formula & theory & remark & n-type barrier height [eV] & p-type barrier height [eV] \\
\hline
rhombohedral CaCN$_{2}$(11-20) contacted by hexagonal Ta$_{3}$AlC$_{2}$(0001), fit 2 & r2SCAN+rVV10 with HSE06 band edges & this method failed a lab check: a barrier's change between two metals on one substrate & 1.96 & 2.89 \\
hexagonal MoSe$_{2}$(0001) contacted by L12 Ni$_{3}$Si(111), fit 2 & r2SCAN+rVV10 with HSE06 band edges & this method failed a lab check: a barrier's change between two metals on one substrate & 0.521 & 0.880 \\